Task: estimate the HISS result for orthorhombic MnPd<sub>2</sub>Pt<sub>2</sub>Zn<sub>3</sub> (Pmmm).
Answer: density of electronic states g(E) within roughly 0.4 eV on either side of the Fermi level 0.168 states/eV per atom, spin polarization near the Fermi level -3.89 %, largest atomic spin magnetic moment 4.509 Bohr magnetons and mixing enthalpy with respect to Pmmm MnPd<sub>4</sub>Zn<sub>3</sub> and Pmmm MnPt<sub>4</sub>Zn<sub>3</sub> 0.368 meV/atom

Task: estimate the HSE12 result for lead replacing gallium (Pb<sub>Ga</sub>) in hexagonal Mg<sub>2</sub>RhGa (P6<sub>3</sub>/mmc) (site fraction 1/8).
Answer: density of electronic states g(E) within roughly 0.4 eV on either side of the Fermi level 0.428 states/eV per atom

Task: estimate the TASK result for a neutral vacancy on the carbon sublattice (V<sub>C</sub>) (site 2 of 3) in trigonal Si<sub>5</sub>C<sub>3</sub> (P3m1) (supercell of 32 atoms).
Answer: density of electronic states g(E) within roughly 0.4 eV on either side of the Fermi level 0.086 states/eV per atom

Task: estimate the HISS result for a neutral cobalt antisite on the copper site (Co<sub>Cu</sub>) (next to 10 Co and 2 Cu) in orthorhombic Co<sub>5</sub>NiCu<sub>2</sub> (Pmm2) (supercell of 32 atoms) (remark: doubtful: the cells may be in different spin or electronic states, so their differences needn't come from the stated change).
Answer: density of electronic states g(E) within roughly 0.4 eV on either side of the Fermi level 0.236 states/eV per atom, spin polarization near the Fermi level -7.60 %, net spin magnetisation per cell 44.2 Bohr magnetons and largest atomic spin magnetic moment 2.218 Bohr magnetons

Task: estimate the DFT (r2SCAN) result for tetragonal Ir<sub>3</sub>Zn (I4/mmm).
Answer: density of electronic states g(E) within roughly 0.4 eV on either side of the Fermi level 0.574 states/eV per atom

Q: What does vdW-DF-C09 give for a neutral vacancy on the copper sublattice (V<sub>Cu</sub>) (site 2 of 3) in monoclinic Cu<sub>3</sub>Zn (C2/m) (supercell of 32 atoms)?
A: The density of electronic states g(E) within roughly 0.4 eV on either side of the Fermi level is 0.262 states/eV per atom.

Q: What does MS1 give for a neutral vacancy on the tantalum sublattice (V<sub>Ta</sub>) in rhombohedral TaNb<sub>2</sub>WC<sub>3</sub> (R3m) (supercell of 28 atoms)?
A: The density of electronic states g(E) within roughly 0.4 eV on either side of the Fermi level is 0.418 states/eV per atom.

Q: What does DFT (r2SCAN) give for a neutral yttrium antisite on the zirconium site (Y<sub>Zr</sub>) in rhombohedral YZr<sub>2</sub>Cu<sub>9</sub> (R-3m) (supercell of 36 atoms)?
A: The density of electronic states g(E) within roughly 0.4 eV on either side of the Fermi level is 0.668 states/eV per atom.

Task: estimate the DFT (PBEsol) result for the neutral palladium self-interstitial (Pd<sub>i</sub>) in tetragonal MnPt<sub>4</sub>PdAs (P4/mmm) (supercell of 28 atoms).
Answer: density of electronic states g(E) within roughly 0.4 eV on either side of the Fermi level 0.428 states/eV per atom, spin polarization near the Fermi level 34.28 %, net spin magnetisation per cell 17.27 Bohr magnetons and largest atomic spin magnetic moment 3.990 Bohr magnetons

Q: What does DFT (r2SCAN) give for monoclinic Cu<sub>3</sub>AgIn<sub>4</sub>Te<sub>8</sub> (Cm)?
A: The density of electronic states g(E) within roughly 0.4 eV on either side of the Fermi level is 0.081 states/eV per atom and the mixing enthalpy with respect to Pmn21 AgInTe<sub>2</sub> and Pmn21 CuInTe<sub>2</sub> is 2.265 meV/atom.

Task: estimate the vdW-DF2 result for triclinic La<sub>4</sub>AlSbSeS (P-1).
Answer: density of electronic states g(E) within roughly 0.4 eV on either side of the Fermi level 0.641 states/eV per atom

Task: estimate the r²SCAN+SOC result for rhombohedral Ti<sub>2</sub>Zr<sub>2</sub>MoC<sub>5</sub> (R3m).
Answer: density of electronic states g(E) within roughly 0.4 eV on either side of the Fermi level 0.243 states/eV per atom

Q: What does DFT (PBEsol) give for La2Ni3ZnSi4 (P-4m2)?
A: The density of electronic states g(E) within roughly 0.4 eV on either side of the Fermi level is 0.438 states/eV per atom.

Task: estimate the DFT (PBEsol) result for a neutral Sb-on-Pd antisite in Pd2Sn4Sb (R-3m) (28-atom cell).
Answer: density of electronic states g(E) within roughly 0.4 eV on either side of the Fermi level 0.429 states/eV per atom

Task: estimate the DFT (PBEsol) result for tetragonal Pd<sub>5</sub>HgAs (P4/mmm).
Answer: density of electronic states g(E) within roughly 0.4 eV on either side of the Fermi level 0.439 states/eV per atom

Q: What does PBEsol+SOC give for YMn2Al2C (P4/mmm, No. 123)?
A: The density of electronic states g(E) within roughly 0.4 eV on either side of the Fermi level is 0.537 states/eV per atom, the largest atomic spin magnetic moment is 1.171 Bohr magnetons and the magnitude of the largest atomic orbital magnetic moment is 0.012 Bohr magnetons.

Q: What does DFT (PBEsol) give for Zr5NbC5 (C2/m) (remark: doubtful: it relaxed to a cell whose proportions differ from the given one's by over 8%)?
A: The density of electronic states g(E) within roughly 0.4 eV on either side of the Fermi level is 0.334 states/eV per atom.

Task: estimate the DFT (PBEsol) result for Zn substituting for Ge in TaGe2 (P3212) (1 in 18) (remark: doubtful: the average over energy may be far from the value at the Fermi level itself, and can even change the other way).
Answer: density of electronic states g(E) within roughly 0.4 eV on either side of the Fermi level 0.304 states/eV per atom

Q: What does rMS-RPBEl give for silver replacing nickel (Ag<sub>Ni</sub>) (site 3 of 3) in monoclinic Sc<sub>3</sub>Ni<sub>7</sub>B<sub>2</sub> (C2/m) (site fraction 1/21)?
A: The density of electronic states g(E) within roughly 0.4 eV on either side of the Fermi level is 0.563 states/eV per atom.

Q: What does hybrid DFT (HSE06) give for cadmium replacing gold (Cd<sub>Au</sub>) in tetragonal YAu<sub>2</sub> (I4/mmm) (site fraction 1/18)?
A: The density of electronic states g(E) within roughly 0.4 eV on either side of the Fermi level is 0.297 states/eV per atom.

Q: What does DFT-LDA give for silver replacing iron (Ag<sub>Fe</sub>) in B2 FeSi (Ag doping level: 6.25%) (remark: doubtful)?
A: The density of electronic states g(E) within roughly 0.4 eV on either side of the Fermi level is 0.519 states/eV per atom.

Q: What does hybrid DFT (HSE06) give for antimony replacing titanium (Sb<sub>Ti</sub>) in A15 Ti<sub>3</sub>Ir (site fraction 1/24)?
A: The density of electronic states g(E) within roughly 0.4 eV on either side of the Fermi level is 0.767 states/eV per atom.

Task: estimate the hybrid DFT (HSE06) result for phosphorus replacing selenium (P<sub>Se</sub>) in rhombohedral CaYSe<sub>2</sub> (R-3m) (site fraction 1/14).
Answer: density of electronic states g(E) within roughly 0.4 eV on either side of the Fermi level 0.301 states/eV per atom

Q: What does SOGGA give for a neutral zinc antisite on the scandium site (Zn<sub>Sc</sub>) in cubic MgScCuZn (F-43m) (supercell of 32 atoms)?
A: The density of electronic states g(E) within roughly 0.4 eV on either side of the Fermi level is 0.539 states/eV per atom.